[vdW-DF-C09] Rb2CaSe2O8 in R-3m, -2.25% biaxial strain in the (0001) plane: directional harmonic mean hole mass ⟨1/m_h*⟩⁻¹ = 4.275 m0
[r2SCAN+D3(BJ)] monoclinic C₄H₆N₆S₃ in C2/c: directional harmonic mean hole mass ⟨1/m_h*⟩⁻¹ = 2.011 m0
[rVV10] CdSnO2 in Pmm2: directional harmonic mean hole mass ⟨1/m_h*⟩⁻¹ = 0.210 m0
[r2SCAN meta-GGA] BeZnSiGeAs4 in P1: directional harmonic mean hole mass ⟨1/m_h*⟩⁻¹ = 0.198 m0, energy relative to the ordered I-4 structure = -2.541 meV per atom
[DFT-LDA] tetragonal AgYF₄ in P4/mmm, lattice parameters set to AgSbF₄ values (remark: doubtful): directional harmonic mean hole mass ⟨1/m_h*⟩⁻¹ = 5.928 m0
[TASK] monoclinic LuScTl₂Se₄ in P2/m: directional harmonic mean hole mass ⟨1/m_h*⟩⁻¹ = 0.290 m0
[DFT (PBEsol)] trigonal Li₂CdSTe in P3m1, biaxial ε_∥ = +4.5%, (0001) plane (remark: doubtful: two programs disagree under PBEsol): directional harmonic mean hole mass ⟨1/m_h*⟩⁻¹ = 2.585 m0
[r2SCAN+D3(BJ)] C20H18 in C2, +1.2% biaxial strain in the (001) plane: directional harmonic mean hole mass ⟨1/m_h*⟩⁻¹ = 3.071 m0, E(ε) − E(0) = 0.040 meV per atom, half-trace of the in-plane stress tensor (compression negative) = 0.100 GPa